Simulation summary

Q: What does ωB97M-V/SMD//B3LYP-D4 give for the aqueous cleavage of the Si-O bond of Si(OH)3-OAs(OH)2 (a cluster model of arsenic-doped oxide) by acid hydrolysis with H3O⁺ (3 further explicit waters, etchant at 1 mol/L, associative path) (remark: this method missed its lab check; probably too high, as the hydronium must stay beside the bond)?
A: The G(reactant complex) − G(separated reactants) at 25 °C is 26.9 kJ mol⁻¹, the first transition-state free energy with respect to infinitely separated reactants (silicon–oxygen bond formation and hydrogen transfer, 25 °C) is 72.5 kJ mol⁻¹, the Gibbs free energy of the intermediate (adduct) relative to the separated reactants at 25 °C is 72.2 kJ mol⁻¹, the ΔG(separated reactants → TS2) for Si–O bond cleavage with transfer of hydrogen at 25 °C is 78.0 kJ mol⁻¹ and the G_rel of the product complex (25 °C, reference: infinitely separated reactants) is 33.2 kJ mol⁻¹.

Q: What does ωB97M-V/SMD//B3LYP-D4 give for the aqueous cleavage of the Si-H bond of SiH-H on an edge of a ten-atom cage cut from silicon and capped with H, as on a (100) face (a cluster model of silicon) by HF2⁻ (3 further explicit waters, etchant at 1 mol/L, associative path) (remark: this method missed its lab check)?
A: The G(reactant complex) − G(separated reactants) at 25 °C is 30.1 kJ mol⁻¹, the Gibbs free energy of the intermediate (adduct) relative to the separated reactants at 25 °C is 53.8 kJ mol⁻¹, the G_rel of the second TS (Si–H bond rupture with H transfer, 25 °C, zero at the isolated reactants) is 81.4 kJ mol⁻¹ and the G_rel of the product complex (25 °C, reference: infinitely separated reactants) is -49.2 kJ mol⁻¹.

Task: estimate the ωB97M-V/SMD//B3LYP-D4 result for the aqueous cleavage of the Ge-O bond of GeH2(SiH3)-OH (a cluster model of SiGe) by HF2⁻ (3 further explicit waters, etchant at 1 mol/L, associative path) (remark: this method missed its lab check).
Answer: G(reactant complex) − G(separated reactants) at 25 °C 20.8 kJ mol⁻¹, ΔG for forming the first intermediate, an adduct, from the separate reactants at 25 °C 38.0 kJ mol⁻¹, G_rel of the 2nd TS (2 H transfers, T = 25 °C, zero at isolated reactants) 50.3 kJ mol⁻¹, second-intermediate free energy referenced to the free reactants (adduct, 25 °C) 19.1 kJ mol⁻¹ and G_rel of the product complex (25 °C, reference: infinitely separated reactants) 4.6 kJ mol⁻¹

Q: What does ωB97M-V/C-PCM//B3LYP-D4 give for the aqueous cleavage of the Hf-O bond of Hf(OH)3-OY(OH)2(H2O) (a cluster model of doped or mixed HfO2) by HF (3 further explicit waters, etchant at 1 mol/L, a path on which the metal first binds the new group) (remark: this method missed its lab check; includes the metal's uptake of water; the metal may hold too few waters; forms with a further bridge, which can be much lower, were left out)?
A: The G(reactant complex) − G(separated reactants) at 25 °C is -139.3 kJ mol⁻¹, the free energy of the Hf–F bond-forming transition state TS1 relative to the isolated reactants at 25 °C is -118.6 kJ mol⁻¹, the Gibbs energy with respect to the infinitely separated reactants of the intermediate with the bond intact and a new group other than water coordinated to the metal at 25 °C is -183.2 kJ mol⁻¹, the G(TS2) − G(separated reactants) for the Hf–O bond-breaking step at 25 °C is -114.4 kJ mol⁻¹ and the G_rel of the product complex (25 °C, reference: infinitely separated reactants) is -163.0 kJ mol⁻¹.

Q: What does LC-ωPBE-D3(BJ)/SMD//B3LYP-D4 give for the aqueous cleavage of the Si-O bond of Si(OH)3-OAl(OH)3⁻ (a cluster model of a silicate of Al) by water (3 further explicit waters, in pure water, associative path) (remark: this method missed its lab check; includes the metal's uptake of water; the metal may hold too few waters; forms with a further bridge, which can be much lower, were left out)?
A: The G(reactant complex) − G(separated reactants) at 25 °C is 2.5 kJ mol⁻¹, the ΔG(separated reactants → TS1) for Si-O formation with 2 H transfers at 25 °C is 107.1 kJ mol⁻¹, the Gibbs free energy of the intermediate (adduct) relative to the separated reactants at 25 °C is 61.4 kJ mol⁻¹, the G(TS2) − G(separated reactants) for the Si–O bond-breaking step at 25 °C is 64.7 kJ mol⁻¹ and the G_rel of the product complex (25 °C, reference: infinitely separated reactants) is 21.3 kJ mol⁻¹.

Q: What does ωB97M-V/SMD//B3LYP-D4 give for the aqueous cleavage of the Si-H bond of Si(AsH2)(SiH3)(OH)-H (a cluster model of silicon with arsenic) by OH⁻ (3 further explicit waters, etchant at 1 mol/L, associative path) (remark: this method missed its lab check)?
A: The G(reactant complex) − G(separated reactants) at 25 °C is -12.6 kJ mol⁻¹, the free energy of the Si–O bond-forming transition state TS1 relative to the isolated reactants at 25 °C is 37.4 kJ mol⁻¹, the ΔG for forming the first intermediate, an adduct, from the separate reactants at 25 °C is -4.8 kJ mol⁻¹, the G(TS2) − G(separated reactants) for the Si–H bond-breaking step at 25 °C is 44.6 kJ mol⁻¹, the Gibbs energy of the 2nd intermediate with respect to the infinitely separated reactants at 25 °C (bond ruptured, new group attached to the centre) is 20.8 kJ mol⁻¹ and the G_rel of the product complex (25 °C, reference: infinitely separated reactants) is -88.5 kJ mol⁻¹.

Task: estimate the ωB97M-V/C-PCM//B3LYP-D4 result for Si–O bond cleavage in SiF₃-OSi(OH)₃ (a cluster model of SiO₂) by HF in aqueous solution (3 further explicit waters, etchant at 1 mol/L, associative path) (remark: this method missed its lab check).
Answer: G(reactant complex) − G(separated reactants) at 25 °C 24.1 kJ mol⁻¹, first transition-state free energy with respect to infinitely separated reactants (silicon–fluorine bond formation and hydrogen transfer, 25 °C) 33.9 kJ mol⁻¹, ΔG for forming the first intermediate, an adduct, from the separate reactants at 25 °C 2.7 kJ mol⁻¹, Gibbs free energy of TS2 (Si–O bond formation with H transfer) relative to the separated reactants at 25 °C 34.0 kJ mol⁻¹, second-intermediate free energy referenced to the free reactants (adduct, 25 °C) 31.9 kJ mol⁻¹ and ΔG(separated reactants → adduct IM3) at 25 °C 3.8 kJ mol⁻¹

Q: What does ωB97M-V/SMD//B3LYP-D4 give for the aqueous cleavage of the Si-H bond of Si(OSiH3)3-H (a cluster model of silicon's native oxide) by F⁻ with NH4⁺ (3 further explicit waters, etchant at 1 mol/L, its parts already together, associative path) (remark: this method missed its lab check)?
A: The G(reactant complex) − G(separated reactants) at 25 °C is 24.3 kJ mol⁻¹, the free energy of the Si–F bond-forming transition state TS1 relative to the isolated reactants at 25 °C is 34.0 kJ mol⁻¹, the Gibbs free energy of the intermediate (adduct) relative to the separated reactants at 25 °C is 28.1 kJ mol⁻¹, the free-energy change at 25 °C on going from the separated reactants to the second transition state (in which Si–H breaks and 2 H transfers occur) is 77.5 kJ mol⁻¹ and the G_rel of the product complex (25 °C, reference: infinitely separated reactants) is -60.5 kJ mol⁻¹.

Q: What does ωB97M-V/SMD//B3LYP-D4 give for the wet-etch step in which HF in water breaks the Si-C bond of the SiC or SiCO model cluster Si(CH₂SiH₃)₂(OH)-CH₂SiH₃ (3 further explicit waters, etchant at 1 mol/L, dissociative path) (remark: this method missed its lab check)?
A: The G(reactant complex) − G(separated reactants) at 25 °C is 19.6 kJ mol⁻¹, the TS1 Gibbs energy minus the sum of the isolated reactant Gibbs energies (H transfer, T = 25 °C) is 149.3 kJ mol⁻¹, the free energy at 25 °C of the 1st intermediate, before bond scission, taking the separated reactants as zero is 138.6 kJ mol⁻¹, the free-energy change at 25 °C from the separated reactants to the second intermediate (in which the bond is broken and the site left vacant) is 117.5 kJ mol⁻¹ and the G_rel of the product complex (25 °C, reference: infinitely separated reactants) is -88.5 kJ mol⁻¹.

Task: estimate the PBE0-D3(BJ)/SMD//B3LYP-D4 result for the breaking of the Ti-O bond in a cluster model of TiO₂, Ti(OH)₃-OTi(OH)₃, on reaction with H₂PO₄⁻ in the aqueous phase (3 further explicit waters, etchant at 1 mol/L, a path on which the metal first binds the new group) (remark: this method missed its lab check; includes the metal's uptake of water; the metal may hold too few waters; forms with a further bridge, which can be much lower, were left out).
Answer: G(reactant complex) − G(separated reactants) at 25 °C -17.4 kJ mol⁻¹, free energy of the Ti–O bond-forming transition state TS1 relative to the isolated reactants at 25 °C -8.3 kJ mol⁻¹, free energy of intermediate 1 (bond not yet cleaved, new ligand other than water bound to the metal) at 25 °C with respect to the separated reactants -36.7 kJ mol⁻¹, Gibbs free energy of TS2 (Ti–O bond formation) relative to the separated reactants at 25 °C -19.7 kJ mol⁻¹, Gibbs free energy of the second intermediate (bond intact, new non-water ligand on the metal) relative to the separated reactants at 25 °C -43.8 kJ mol⁻¹ and Gibbs free energy of TS3 (2 H transfers) relative to the separated reactants at 25 °C 9.5 kJ mol⁻¹

Task: estimate the ωB97M-V/SMD//B3LYP-D4 result for Si-N bond scission by aqueous HF in Si(NH₂)(OH)₂-NHSiH₃ (a model cluster for Si3N4) (3 further explicit waters, etchant at 1 mol/L, associative path) (remark: this method missed its lab check).
Answer: G(reactant complex) − G(separated reactants) at 25 °C -0.3 kJ mol⁻¹, free energy of the Si–F bond-forming transition state TS1 relative to the isolated reactants at 25 °C 15.7 kJ mol⁻¹, ΔG for forming the first intermediate, an adduct, from the separate reactants at 25 °C -46.8 kJ mol⁻¹, second-intermediate free energy referenced to the free reactants (adduct, 25 °C) 14.7 kJ mol⁻¹, ΔG(separated reactants → adduct IM3) at 25 °C -9.6 kJ mol⁻¹ and fourth transition-state free energy with respect to infinitely separated reactants (silicon–nitrogen bond cleavage, 25 °C) -2.0 kJ mol⁻¹

Q: What does ωB97M-V/SMD//B3LYP-D4 give for the aqueous cleavage of the Ge-O bond of Ge(OH)3-OGeH3 (a cluster model of GeO2) by H2O2 (keeping its O-O bond) (3 further explicit waters, etchant at 1 mol/L, associative path) (remark: this method missed its lab check)?
A: The G(reactant complex) − G(separated reactants) at 25 °C is 20.1 kJ mol⁻¹, the ΔG for forming the first intermediate, an adduct, from the separate reactants at 25 °C is 45.4 kJ mol⁻¹, the ΔG of TS2 vs. separated reactants (H transfer, 25 °C) is 55.4 kJ mol⁻¹, the second-intermediate free energy referenced to the free reactants (adduct, 25 °C) is 55.2 kJ mol⁻¹, the ΔG(separated reactants → adduct IM3) at 25 °C is 37.4 kJ mol⁻¹ and the fourth transition-state free energy with respect to infinitely separated reactants (germanium–oxygen bond cleavage, 25 °C) is 46.9 kJ mol⁻¹.